DFT results

| Formula | Symmetry | Case | Method | Remark | Result |
|---|---|---|---|---|---|
| monoclinic Ba-Ca compound Ba2Ca5 | C2/m | (100) facet, 19.7 Å thick film | PBEsol | - | average distance from each atom to its closest neighbor 3.827 angstrom; height difference between the highest and lowest nuclei in the film 17.94 angstrom; minimum interatomic distance 3.709 angstrom |
| orthorhombic indium gallium sulfide InGaS2 | Pmn2_1 | (100) facet, 7.6 Å thick film | HSEsol | - | valence band maximum below the vacuum level 6.26 eV |
| trigonal Ti3Co3Ge2Si | P3 | Pb incorporated on the Ge sublattice (next to 6 Co and 3 Ti), site fraction 1/6 | LDA | - | N(E) within ~0.4 eV of EF 0.739 states/eV per atom |
| rhombohedral In2C3N6 | R-3c | - | PBEsol | - | ρ 3.738 g/cc; average distance from each atom to its closest neighbor 1.406 angstrom; a-axis lattice constant 6.098 angstrom; lattice constant c 28.95 angstrom; average distance from In to its 6 nearest neighbors 2.236 angstrom |
| zinc-blende AlAs | F-43m | C incorporated on the As sublattice, site fraction 1/16 | PET-OMat-S (machine-learned potential) | - | substitution energy 1.71 eV |
| tetragonal Co-Ni-Al compound CoNiAl2 | P4/mmm | (110) facet, 8.2 Å thick film | PBE | - | magnetization M 0.05 μB/atom |
| orthorhombic Li4AgCl3Br2 | Immm | - | r2SCAN | doubtful: it includes the strain energy of another functional's geometry | heat of formation -1.67 eV atom⁻¹ |
| Si3Ge2Sn | P3m1 | - | revTPSS | doubtful: the gap is so narrow that the bands may be inverted | electron effective mass 0.29 m_e |
| hexagonal rubidium carbide RbC8 | P6/mmm | (10-10) facet, 8.6 Å thick film | PBE | - | average distance from each atom to its closest neighbor 1.612 angstrom; height difference between the highest and lowest nuclei in the film 9.117 angstrom; minimum interatomic distance 1.429 angstrom |
| hexagonal close-packed Pd | - | (0001) facet, 13.7 Å thick film | PBE | - | N(E) within ~0.2 eV of EF 2.383 states/eV per atom |
| epsilon-InSe | - | sheet, 3 monolayers | PBE+D3 | - | cleavage energy Ecl 0.29 J/m2 |
| monoclinic Hf2CoNiPt2Si4 | Cm | - | PBEsol | - | atomic volume 14.4 A^3/atom |